Task: estimate the RPBE result for the As_2O≡Ga• defect near the interface of Al2O3 on cation-ended In0.5Ga0.5As(001) (0.5 Å into the In0.5Ga0.5As from interface 1, the upper cation-terminated (001) face of In0.5Ga0.5As against Al2O3, total charge 0, reaction: among the atoms of Ga-H + HCl, a step that breaks Cl-H and forms In-Cl, Al-O and H-H) (remark: one path at one site in one model; the H2 is bound to the site; the products have a lower arrangement; not checked against measurements).
Answer: final-state energy relative to the isolated neutral passivated site and gas-phase HCl 0.67 eV